Q: What does r2SCAN+U give for TiNpAcO6 [P312, #149]?
A: The 6d orbital population per Ac atom (occupied states) is 0.9, the centroid of the occupied Ac 6d PDOS (E_VBM = 0) is -3.87 eV, the 5f orbital population per Ac atom (occupied states) is 0.4, the centroid of the occupied Ac 5f PDOS (E_VBM = 0) is -3.17 eV, the 6d orbital population per Np atom (occupied states) is 1.5 and the centroid of the occupied Np 6d PDOS (E_VBM = 0) is -4.38 eV.

Q: What does DFT (r2SCAN) give for ordered Ga1.5Al0.5O3 [P-1, #2]?
A: The average partial charge on gallium by Bader partitioning is 1.97 e, the average partial charge on aluminum by Bader partitioning is 2.59 e and the average partial charge on oxygen by Bader partitioning is -1.42 e.

Task: estimate the r2SCAN+rVV10 result for Rb2Cu2PuSe4 [C2/m].
Answer: Cu quadrupolar coupling constant C_Q (absolute value) 5.12 MHz and Cu NQR frequency ν_NQR (highest line) 2.76 MHz

Q: What does DFT (r2SCAN) give for D8m W5Si3?
A: The DOS at E_F with SOC is 0.49 per eV per atom and the SOC-corrected cohesive energy is 6.63 eV atom⁻¹.

Q: What does DFT (r2SCAN) give for monoclinic Mg2B2O5?
A: The elastic constant C46 is -4.3 GPa.

Q: What does DFT (r2SCAN) give for Sc2TiInC [P4/mmm]?
A: The avg. Bader vol. (Sc) is 11.3 Å³, the avg. Bader vol. (Ti) is 12.7 Å³, the avg. Bader vol. (In) is 35.3 Å³ and the avg. Bader vol. (C) is 16.6 Å³.

Task: estimate the DFT (r2SCAN) result for Al4ZnCo3 [P4/mmm, #123].
Answer: average partial charge on cobalt by Bader partitioning -2.15 e, average partial charge on zinc by Bader partitioning -0.84 e and average partial charge on aluminum by Bader partitioning 1.82 e

Task: estimate the DFT (r2SCAN) result for Sc4SbN3 [P63/mmc].
Answer: partial DOS of Sc 3d states at E_F per eV and Sc atom 0.52, partial DOS of Sb 5s states at E_F per eV and Sb atom 0.013, partial DOS of Sb 5p states at E_F per eV and Sb atom 0.33 and partial DOS of N 2p states at E_F per eV and N atom 0.044

Task: estimate the hybrid DFT (HSE06) result for Ni2Ca3O6 [I4/mmm, #139].
Answer: maximum magnitude of the atomic-sphere moment μ(Ni) 0.83 Bohr magnetons and maximum magnitude of the atomic-sphere moment μ(O) 0.17 Bohr magnetons

Task: estimate the DFT (r2SCAN) result for Zr2HfN [R-3m, #166].
Answer: elastic shear modulus 74.7 GPa, elastic modulus (E) 191 GPa, ν 0.28, crystal density 8.72 g/cm3, bulk modulus 142 GPa and universal anisotropy index (5G_V/G_R + K_V/K_R − 6) 2.2

Task: estimate the DFT (r2SCAN) result for Al2Y2Ge2C [I4/mmm, #139].
Answer: R(450 nm) 46 %, R(550 nm) 54 %, R(633 nm) 54 % and R(650 nm) 54 %

Q: What does DFT (r2SCAN) give for AuY6Se3S2 [C2/m, #12]?
A: The formation energy per atom is -1.94 eV atom⁻¹.

Q: What does DFT (r2SCAN) give for PuU3Cs2O12 [R-3m, #166]?
A: The m_e* (∥ ab) is 14 m0.

Task: estimate the r2SCAN+U shifted to the HSE06 gap result for Li2CeLuF8 [I-4].
Answer: long-wavelength refractive index 1.48, high-frequency dielectric constant 2.20, index of refraction n for 589 nm light 1.49, optical birefringence (λ → ∞) 0.015, Δn(589 nm) 0.016 and Abbe number V_d 110

Q: What does r2SCAN+rVV10 give for C2H6O6Sr [P212121, #19]?
A: The CBM effective mass is 7.10 m0.

Q: What does DFT (r2SCAN) give for CrLiNa2H6 [Fm-3m, #225]?
A: The formation energy per atom is -0.30 eV atom⁻¹.

Task: estimate the DFT (r2SCAN) result for Sr3Te4O11 [P-1, #2].
Answer: formation energy per atom -1.96 eV atom⁻¹

Q: What does DFT (r2SCAN) give for Sc4CS [Imma, #74]?
A: The nearest-neighbour Sc–C distance is 2.27 angstrom and the nearest-neighbour Sc–S distance is 2.51 angstrom.

Q: What does DFT (r2SCAN) give for Al2IrLa [R-3m, #166]?
A: The unscreened Drude plasma frequency ħω_p is 5.00 eV, the minimum unscreened ħω_p over polarizations is 3.08 eV, the energy of the lowest plasmon mode is 14.37 eV, the LSPR quality factor −ε′/ε″ (λ = 633 nm) is 0.20, the total solar absorptance of an opaque surface is 44 % and the luminous transmittance T_lum for a 10 nm thin film is 38 %.

Task: estimate the DFT (r2SCAN) result for K5IO6 [C2/m, #12].
Answer: formation energy relative to the convex hull 0.0 meV per atom, energy of cohesion 3.25 eV atom⁻¹, crystal density 3.36 g/cm3 and formation energy with SOC -1.360 eV atom⁻¹

Task: estimate the DFT (r2SCAN) result for TaNb2Pd [Cmmm].
Answer: avg. Bader vol. (Ta) 17.9 Å³, avg. Bader vol. (Nb) 16.2 Å³ and avg. Bader vol. (Pd) 18.0 Å³

Q: What does DFT (r2SCAN) give for PdKF4 [Cmcm, #63]?
A: The EFG V_zz (K) is 1.68 ×10²¹ V/m², the potassium electric field gradient (EFG) asymmetry parameter is 0.37, the K quadrupolar coupling constant C_Q (absolute value) is 2.44 MHz and the K NQR frequency ν_NQR (highest line) is 1.25 MHz.

Task: estimate the DFT (r2SCAN) result for Ca2RhZn3 [P63/mmc].
Answer: elastic shear modulus 31.3 GPa, elastic modulus (E) 81.5 GPa, ν 0.30, crystal density 5.62 g/cm3, bulk modulus 67.8 GPa and universal anisotropy index (5G_V/G_R + K_V/K_R − 6) 0.22

Task: estimate the r2SCAN+U shifted to the HSE06 gap result for CuFeP2O8 [P21/m, #11].
Answer: index of refraction at 29° to the a-axis for a wavelength of 589 nm 1.78, n_b(589 nm) 2.26 and refractive index n for 589 nm light polarised at 35° to the c axis 3.06

Q: What does r2SCAN shifted to the HSE06 gap give for PtSiP [P21]?
A: The n_c(589 nm) is 4.41, the refractive index n at 589 nm for polarisation normal to (100) is 4.93 and the n_b(589 nm) is 4.79.

Q: What does r2SCAN+rVV10 give for BiCeLiS4 [Imma, #74]?
A: The CBM effective mass is 48.00 m0.

Task: estimate the DFT (r2SCAN) result for Os2La5O12 [C2/m, #12].
Answer: net magnetization 0.00 μB per atom

Q: What does r2SCAN+rVV10 give for Pa2CeLi3Te6 [C2/m, #12]?
A: The formation energy per atom is -1.17 eV atom⁻¹.

Task: estimate the r2SCAN+rVV10 shifted to the HSE06 gap result for SnK2Te3 [Cmce, #64].
Answer: calculated absorption edge offset above E_g 0.42 eV, photon energy hν at the 10 per micron onset of direct absorption 2.19 eV, direct-transition absorption coefficient α(589 nm) 1.7 per μm and ideal solar cell efficiency η (thickness L = 0.5 μm, direct absorption) 18.3 %

Q: What does r2SCAN+U shifted to the HSE06 gap give for MoGaLi2F8 [Cmmm, #65]?
A: The photon energy hν at the 1 per micron onset of direct absorption is 6.46 eV, the calculated absorption edge offset above E_g is 2.74 eV, the photon energy hν at the 10 per micron onset of direct absorption is 7.91 eV, the direct-transition absorption coefficient α(589 nm) is 0.00 per μm and the ideal solar cell efficiency η (thickness L = 0.5 μm, direct absorption) is 0.0 %.

Q: What does r2SCAN + spin-orbit coupling give for Re2ZnO8 [P-3m1, #164]?
A: The VB spin splitting is 0.00 meV, the spin-splitting parameter α of the valence band is 0.00 eV Å, the SOC-induced conduction-band spin splitting is 0.00 meV and the conduction-band spin-splitting constant α is 0.00 eV Å.

Task: estimate the r2SCAN+U result for UCs3Cl7 [Cm, #8].
Answer: μ_U 1.88 Bohr magnetons